Cs2Mg2KTlTe4 [Cm]
functional: PBEsol+D3(BJ)
remark: doubtful: it includes the strain energy of another functional's geometry
energy of mixing ΔE_mix (reference states: CsMgTlTe₂ and CsMgKTe₂, both in space group C2/m): 2.564 meV/atom